Simulation summary

At the r2SCAN level, P_O (site 2 of 6) in NbTaO5 in P2/m (on 1 of 20 sublattice sites) (remark: doubtful: it includes the strain energy of another functional's geometry) shows a substitution energy E_sub of 5.21 eV. According to PET-OMat-S+D3(BJ) (machine-learned potential), Br_Se in Ga2SeS in P-6m2 (on 1 of 8 sublattice sites) has a substitution energy E_sub of 0.20 eV.